Calculated properties

Ti2RuNiGe2 in Pmn21, (100) surface, 11.4 Å film by PBEsol => calculated VBM–CBM gap 0.0 eV